amorphous Si0.66Al0.34O0.563N0.845 by r²SCAN+rVV10 (remark: a learned potential made the glass; this method failed its lab check; its conductivities tend to be low) → thermal conductivity at 300 K from Allen-Feldman theory 1.31 W/(m·K), thermal diffusivity a (T = 300 K) 0.609 mm²/s
amorphous Si0.61Ca0.39O0.723N0.591 by r²SCAN+rVV10 (remark: a learned potential made the glass; this method failed its lab check; its conductivities tend to be low) → thermal conductivity at 300 K from Allen-Feldman theory 0.937 W/(m·K), thermal diffusivity a (T = 300 K) 0.456 mm²/s
amorphous (SiO2)0.656(GeO2)0.318(P2O5)0.026 by r²SCAN+rVV10 (remark: a learned potential made the glass; the cells have voids; this method failed its lab check; its conductivities tend to be low) → thermal conductivity at 300 K from Allen-Feldman theory 0.741 W/(m·K), thermal diffusivity a (T = 300 K) 0.434 mm²/s
amorphous 77.6SiO2-22.4Na2O (mol%) by r²SCAN+rVV10 (remark: a learned potential made the glass; this method failed its lab check; its conductivities tend to be low) → thermal conductivity at 300 K from Allen-Feldman theory 0.812 W/(m·K), thermal diffusivity a (T = 300 K) 0.427 mm²/s
amorphous Si76Ga24 oxide by r²SCAN+rVV10 (remark: a learned potential made the glass; this method failed its lab check; its conductivities tend to be low) → thermal conductivity at 300 K from Allen-Feldman theory 0.758 W/(m·K), thermal diffusivity a (T = 300 K) 0.424 mm²/s
amorphous (ZnO)0.698(GeO2)0.26(In2O3)0.042 by r²SCAN+rVV10 (remark: a learned potential made the glass; this method failed its lab check; its conductivities tend to be low) → thermal conductivity at 300 K from Allen-Feldman theory 0.703 W/(m·K), thermal diffusivity a (T = 300 K) 0.279 mm²/s
amorphous Si64N36 (at.%, 2.550 g/cm3) by r²SCAN+rVV10 (remark: a learned potential made the glass; this method failed its lab check; its conductivities tend to be low) → thermal conductivity at 300 K from Allen-Feldman theory 0.912 W/(m·K), thermal diffusivity a (T = 300 K) 0.500 mm²/s
amorphous (HfO2)0.528(Al2O3)0.138(La2O3)0.119(ZrO2)0.214 by r²SCAN+rVV10 (remark: a learned potential made the glass; this method failed its lab check; its conductivities tend to be low) → thermal conductivity at 300 K from Allen-Feldman theory 0.830 W/(m·K), thermal diffusivity a (T = 300 K) 0.340 mm²/s
amorphous (GeO2)0.526(ZnO)0.421(Al2O3)0.053 by r²SCAN+rVV10 (remark: a learned potential made the glass; this method failed its lab check; its conductivities tend to be low) → thermal conductivity at 300 K from Allen-Feldman theory 0.740 W/(m·K), thermal diffusivity a (T = 300 K) 0.302 mm²/s
amorphous Si9C60O8H23 (2.259 g/cm3) by r²SCAN+rVV10 (remark: a learned potential made the glass; this method failed its lab check; its conductivities tend to be low) → thermal conductivity at 300 K from Allen-Feldman theory 1.11 W/(m·K), thermal diffusivity a (T = 300 K) 0.595 mm²/s
amorphous Ga12Te14Se74 by r²SCAN+rVV10 (remark: a learned potential made the glass; this method failed its lab check; its conductivities tend to be low) → thermal conductivity at 300 K from Allen-Feldman theory 0.146 W/(m·K), thermal diffusivity a (T = 300 K) 0.111 mm²/s
amorphous (Bi2O3)0.282(GeO2)0.064(TeO2)0.654 by r²SCAN+rVV10 (remark: a learned potential made the glass; this method failed its lab check; its conductivities tend to be low) → thermal conductivity at 300 K from Allen-Feldman theory 0.464 W/(m·K), thermal diffusivity a (T = 300 K) 0.229 mm²/s
amorphous Si70N30 at 2.268 g/cm³ by r²SCAN+rVV10 (remark: a learned potential made the glass; this method failed its lab check; its conductivities tend to be low) → thermal conductivity at 300 K from Allen-Feldman theory 0.734 W/(m·K), thermal diffusivity a (T = 300 K) 0.444 mm²/s
amorphous Sn42In31Ga27 oxide by r²SCAN+rVV10 (remark: a learned potential made the glass; this method failed its lab check; its conductivities tend to be low) → thermal conductivity at 300 K from Allen-Feldman theory 0.815 W/(m·K), thermal diffusivity a (T = 300 K) 0.326 mm²/s
amorphous Ga21Se79 by r²SCAN+rVV10 (remark: a learned potential made the glass; this method failed its lab check; its conductivities tend to be low) → thermal conductivity at 300 K from Allen-Feldman theory 0.153 W/(m·K), thermal diffusivity a (T = 300 K) 0.111 mm²/s
amorphous Ge29Sb7Te64 by r²SCAN+rVV10 (remark: a learned potential made the glass; this method failed its lab check; its conductivities tend to be low) → thermal conductivity at 300 K from Allen-Feldman theory 0.139 W/(m·K), thermal diffusivity a (T = 300 K) 0.117 mm²/s
amorphous (ZrO2)0.71(Nb2O5)0.161(Al2O3)0.129 by r²SCAN+rVV10 (remark: a learned potential made the glass; this method failed its lab check; its conductivities tend to be low) → thermal conductivity at 300 K from Allen-Feldman theory 1.01 W/(m·K), thermal diffusivity a (T = 300 K) 0.409 mm²/s
amorphous (In2O3)0.504(ZnO)0.496 by r²SCAN+rVV10 (remark: a learned potential made the glass; this method failed its lab check; its conductivities tend to be low) → thermal conductivity at 300 K from Allen-Feldman theory 0.771 W/(m·K), thermal diffusivity a (T = 300 K) 0.304 mm²/s
90.3SiO2-7.2TiO2-2.6Al2O3 glass (mol%) by r²SCAN+rVV10 (remark: a learned potential made the glass; this method failed its lab check; its conductivities tend to be low) → thermal conductivity at 300 K from Allen-Feldman theory 0.927 W/(m·K), thermal diffusivity a (T = 300 K) 0.548 mm²/s
amorphous Si0.5La0.31Zr0.19O0.942N0.602 by r²SCAN+rVV10 (remark: a learned potential made the glass; this method failed its lab check; its conductivities tend to be low) → thermal conductivity at 300 K from Allen-Feldman theory 0.687 W/(m·K), thermal diffusivity a (T = 300 K) 0.335 mm²/s
amorphous Zn42Ge29W20Ga9 oxide by r²SCAN+rVV10 (remark: a learned potential made the glass; this method failed its lab check; its conductivities tend to be low) → thermal conductivity at 300 K from Allen-Feldman theory 0.609 W/(m·K), thermal diffusivity a (T = 300 K) 0.266 mm²/s
amorphous (Ta2O5)0.398(TiO2)0.438(Al2O3)0.125(Nb2O5)0.039 by r²SCAN+rVV10 (remark: a learned potential made the glass; this method failed its lab check; its conductivities tend to be low) → thermal conductivity at 300 K from Allen-Feldman theory 0.788 W/(m·K), thermal diffusivity a (T = 300 K) 0.340 mm²/s
amorphous (ZnO)0.864(Ga2O3)0.136 by r²SCAN+rVV10 (remark: a learned potential made the glass; this method failed its lab check; its conductivities tend to be low) → thermal conductivity at 300 K from Allen-Feldman theory 0.773 W/(m·K), thermal diffusivity a (T = 300 K) 0.290 mm²/s
amorphous Si75Zr17B8 oxide by r²SCAN+rVV10 (remark: a learned potential made the glass; the cells have voids; this method failed its lab check; its conductivities tend to be low) → thermal conductivity at 300 K from Allen-Feldman theory 0.745 W/(m·K), thermal diffusivity a (T = 300 K) 0.430 mm²/s
amorphous Si19B17C64 (at.%, 2.982 g/cm3) by r²SCAN+rVV10 (remark: a learned potential made the glass; this method failed its lab check; its conductivities tend to be low) → thermal conductivity at 300 K from Allen-Feldman theory 1.49 W/(m·K), thermal diffusivity a (T = 300 K) 0.648 mm²/s
amorphous Hf60Al16Zr16La8 oxide by r²SCAN+rVV10 (remark: a learned potential made the glass; this method failed its lab check; its conductivities tend to be low) → thermal conductivity at 300 K from Allen-Feldman theory 0.828 W/(m·K), thermal diffusivity a (T = 300 K) 0.334 mm²/s
amorphous La65Al35 oxide by r²SCAN+rVV10 (remark: a learned potential made the glass; this method failed its lab check; its conductivities tend to be low) → thermal conductivity at 300 K from Allen-Feldman theory 0.734 W/(m·K), thermal diffusivity a (T = 300 K) 0.346 mm²/s
amorphous (La2O3)0.61(Nb2O5)0.39 by r²SCAN+rVV10 (remark: a learned potential made the glass; this method failed its lab check; its conductivities tend to be low) → thermal conductivity at 300 K from Allen-Feldman theory 0.707 W/(m·K), thermal diffusivity a (T = 300 K) 0.328 mm²/s
amorphous Ga25Ge40Se35 by r²SCAN+rVV10 (remark: a learned potential made the glass; this method failed its lab check; its conductivities tend to be low) → thermal conductivity at 300 K from Allen-Feldman theory 0.294 W/(m·K), thermal diffusivity a (T = 300 K) 0.184 mm²/s
amorphous (Al2O3)0.8(La2O3)0.2 by r²SCAN+rVV10 (remark: a learned potential made the glass; this method failed its lab check; its conductivities tend to be low) → thermal conductivity at 300 K from Allen-Feldman theory 1.03 W/(m·K), thermal diffusivity a (T = 300 K) 0.452 mm²/s
amorphous (ZrO2)0.32(GeO2)0.05(TeO2)0.63 by r²SCAN+rVV10 (remark: a learned potential made the glass; this method failed its lab check; its conductivities tend to be low) → thermal conductivity at 300 K from Allen-Feldman theory 0.576 W/(m·K), thermal diffusivity a (T = 300 K) 0.278 mm²/s
amorphous Sn80Hf20 oxide by r²SCAN+rVV10 (remark: a learned potential made the glass; this method failed its lab check; its conductivities tend to be low) → thermal conductivity at 300 K from Allen-Feldman theory 0.806 W/(m·K), thermal diffusivity a (T = 300 K) 0.327 mm²/s